Simulation summary

AlCu (space group P6/mmm); HSE06 (remark: doubtful: differences from other cells or methods may come from unequal k-meshes, smearings or other settings; without LO-TO splitting); top optical phonon: 344 cm⁻¹
MgCdSeS (space group Pmm2, No. 25), biaxial ε_∥ = -0.75%, (001) plane; GGA-PBEsol (remark: without LO-TO splitting); top optical phonon: 271 cm⁻¹